DFT results

(010) Nb₆Ti₂Zr surface (space group C2/m, No. 12), d_slab = 4.6 Å by HSE06 => work function φ 4.3 eV
GaIn₃La₃ (space group P1̄, No. 2), neutral In antisite on the Ga site (In_Ga), relative to the pure elements, supercell of 28 atoms by MACE-MPA-0 (machine-learned potential) => E_f 0.2 eV
(110) Zn₂NiFe surface (space group P4/mmm, No. 123), d_slab = 7.4 Å by HSE12s => calculated bandgap 0.0 eV
InRuZrSc (space group P4mm, No. 99) by r2SCAN => average volume per atom 19 Å³ per atom
Hf₃S₅Te (space group P31m, No. 157) by vdW-DF2 => calculated largest spacing between adjacent energy levels near the Fermi level 0.864 eV, calculated energy separation between the highest filled and lowest empty states 0.864 eV
NiFeCaSi₂ (space group I4̄m2, No. 119), Cr replacing Fe (Cr_Fe), 1-in-5 replacement by PBEsol => D(E) averaged from about 0.4 eV below to about 0.4 eV above EF 0.568 states/eV per atom, spin polarization around the Fermi energy 0.48 %, total spin magnetic moment of the cell 1.523 μ_B, maximum local spin moment 1.626 μ_B
(110) NiMoTi₂ surface (space group P4/mmm, No. 123), d_slab = 8.7 Å by r2SCAN => average distance from each atom to its closest neighbor 2.542 Å, slab thickness between the outermost nuclei 6.622 Å, separation of the closest pair of atoms 2.456 Å
Co₄WNb (space group P3̄m1, No. 164) by HISS => D(E) averaged from about 0.4 eV below to about 0.4 eV above EF 0.627 states/eV per atom
SnC2O4 (space group C2/c), P substituting for C, 1 in 12 by LDA (remark: doubtful: it includes the strain energy of another functional's geometry) => substitutional energy -0.2 eV
TeAsI (space group C2/m, No. 12), Sb replacing As (Sb_As), 1-in-12 replacement by r²SCAN+D3(BJ) => cell parameter a 13.77 Å, cell length b 4.077 Å, cell length c 9.128 Å, average of the 5 shortest interatomic distances from the doping site 3.012 Å, lattice volume change on a per-atom basis 1.046 %
In₂Ti₅Sb (space group I4/mmm, No. 139) by PET-OMAD-S (machine-learned potential) => enthalpy of formation -0.3 eV/atom
InAlSb2 (space group Cm), (010) surface, 5.6 Å film by PBEsol (remark: doubtful) => D(E) averaged from about 0.2 eV below to about 0.2 eV above EF 0.385 states/eV per atom
HfZrTi6Pd8In4Sb4 (space group C2) by r²SCAN+SOC (remark: doubtful: it includes the strain energy of another functional's geometry) => enthalpy of formation -0.6 eV/atom
A15 niobium-germanium, Co replacing Ge (Co_Ge), 1-in-8 replacement by HSE06 => substitutional energy 2.3 eV
Ti6Ga2C (space group Fm-3m) by PBEsol (remark: doubtful: the average over energy may be far from the value at the Fermi level itself, and can even change the other way) => spin polarization around the Fermi energy -3.01 %
Mo₂V₇ (space group C2/m, No. 12) by HSE06 => D(E) averaged from about 0.2 eV below to about 0.2 eV above EF 1.038 states/eV per atom